{"formula": "GeSi3", "sg": "P3m1", "xc": "PBE0@PBE", "computed width of the largest electronic gap close to EF [eV]": 1.510, "computed HOMO-LUMO energy gap ΔEHL [eV]": 1.510}
{"formula": "Sn3SSe5", "case": "neutral Se vacancy (site 2 of 5) in a sheet, 27-atom cell", "xc": "DFT (PBE)", "remark": "doubtful", "IP [eV]": 4.80}
{"formula": "orthorhombic Al2PAs", "sg": "Pmc21, no. 26", "xc": "LAK", "remark": "doubtful: it includes the strain energy of another functional's geometry", "E_f [eV/atom]": -0.66}
{"formula": "orthorhombic NbW2MoSe8", "sg": "Pmm2, no. 25", "case": "neutral missing W atom (VW) (site 2 of 2), simulation box of 24 atoms", "xc": "PBE+D3(BJ)", "average outward displacement of the defect's nearest neighbors [Å]": -0.015, "greatest distance moved by any host atom [Å]": 0.069}
{"formula": "trigonal Mg3CdZn2O6", "sg": "P3m1, no. 156", "case": "N at the O position (NO) (site 2 of 6), 16.7% N substitution", "xc": "DFT (PBE)", "remark": "doubtful: the moment doesn't fit the electron count, so bands are partly filled on this k-mesh", "total spin magnetic moment of the cell [μB]": 0.780, "highest spin moment of any atom [μB]": 0.454}
{"formula": "Na5InSe4", "sg": "P21/m", "xc": "DFT (PBEsol)", "volume per atom [Å^3/atom]": 25.9}
{"formula": "D022 NbPd3", "xc": "r2SCAN meta-GGA", "computed E_gap [eV]": 0.00}
{"formula": "trigonal lithium aluminum disulfide (LiAlS2)", "sg": "P3m1, no. 156", "case": "neutral antisite Al on the S sublattice (AlS) (next to 3 Al and 1 Li), simulation box of 36 atoms", "xc": "PBE+D3", "computed width of the largest electronic gap close to EF [eV]": 0.901, "computed HOMO-LUMO energy gap ΔEHL [eV]": 0.000}